DFT results

Compound; Space group; Case; Theory; Remark; Surface energy σ [J/m²]
Sn2PbSeTe2(11-20); P3m1; slab thickness = 8.8 Å; DFT-PBE; doubtful: it includes the strain energy of another functional's geometry; 0.28
BaSe2(010); C2/c; slab thickness = 12.0 Å; PW91; doubtful: it includes the strain energy of another functional's geometry; 0.53
wurtzite AlN(11-20); P6_3mc; slab thickness = 4.7 Å; DFT-PBE; -; 2.31
VRh2Sn(100); I4/mmm; slab thickness = 4.0 Å; DFT-PBEsol; -; 1.90
RuCuAl4(11-20); R-3m; slab thickness = 6.1 Å; DFT-PBEsol; -; 1.53
La4BiSb(100); I4mm; slab thickness = 9.4 Å; DFT-PBE; -; 0.76
GeSiN2O; P21; (100) surface, 4.8 Å film; PBE+D3(BJ); doubtful: it includes the strain energy of another functional's geometry; 1.83
Hf2CN(110); P4/mmm; slab thickness = 6.8 Å; SevenNet-l3i5 (machine-learned potential); -; 1.65
rhombohedral GeTe(11-20); -; slab thickness = 10.4 Å; LAK; doubtful: it includes the strain energy of another functional's geometry; 0.27
MgZnF4(100); Cmmm; slab thickness = 12.9 Å; DFT (LDA); -; 0.70
CuBiS2; Pnma; (010) surface, 3.9 Å film; PET-OMat-S (machine-learned potential); -; 0.18
BaZnPF; P4/nmm; (100) surface, 4.2 Å film; PET-MAD-S 1.6+D3(BJ) (machine-learned potential); -; 0.85
rhombohedral Sb(0001); -; slab thickness = 7.4 Å; PET-OMAD-S (machine-learned potential); -; 0.26
Tl2CdSnTe4(100); I-42m; slab thickness = 8.7 Å; SevenNet-0 (machine-learned potential); -; 0.05
CoCu2(100); I4/mmm; slab thickness = 6.1 Å; PET-OMat-S (machine-learned potential); -; 1.93
Sr3CrN3; P63/m; (0001) surface, 13.1 Å film; DFT-PBEsol; doubtful: it includes the strain energy of another functional's geometry; 0.72